First-principles data

r²SCAN gives monoclinic BaCaSr2Zn2Bi4 (space group Cm) (-1.5% biaxial strain in the (001) plane) a longest Ca–neighbour distance in the first coordination sphere of 3.329 Å and an ε⊥ (normal to the (001) plane) of 1.791 %. HSE06 gives Ca2BiNbO6 (space group C2/m) (-3% uniaxial strain along [010]) a longest Ca–neighbour distance in the first coordination sphere of 2.418 Å and an average strain perpendicular to the loading direction of 0.808 %. r²SCAN predicts that BaCaGeS4 (space group P21/m) (-3% uniaxial strain along [100]) has a longest Ca–neighbour distance in the first coordination sphere of 2.950 Å and an average strain perpendicular to the loading direction of 0.790 %. r²SCAN predicts that titanite-type CaGe2O5 (space group C2/c) (at 8 GPa) has a longest Ca–neighbour distance in the first coordination sphere of 2.495 Å and a relative change in volume ΔV/V0 of -5.158 %. HSE06 predicts that monoclinic SrCaMg4O6 (space group C2/m) (+0.5% biaxial strain in the (001) plane) has a longest Ca–neighbour distance in the first coordination sphere of 2.645 Å and an ε⊥ (normal to the (001) plane) of -0.271 %. r²SCAN gives Ca4RhGa3 (space group Pmm2) a longest Ca–neighbour distance in the first coordination sphere of 3.323 Å. HSE06 predicts that Ca3GeO (space group Imma) (+1% uniaxial strain along [100]) has a longest Ca–neighbour distance in the first coordination sphere of 2.376 Å and an average strain perpendicular to the loading direction of -0.161 %. HSE06 gives BaCaAl4O8 (space group Pm) (-2.25% biaxial strain in the (100) plane) a longest Ca–neighbour distance in the first coordination sphere of 2.921 Å and an ε⊥ (normal to the (100) plane) of 1.274 %. r²SCAN predicts that orthorhombic CaSc2O4 (space group Pnma) has a longest Ca–neighbour distance in the first coordination sphere of 2.650 Å. r²SCAN gives CaCoIn (space group Pnma) (at 1.5 GPa) a longest Ca–neighbour distance in the first coordination sphere of 3.269 Å and a relative change in volume ΔV/V0 of -2.159 %.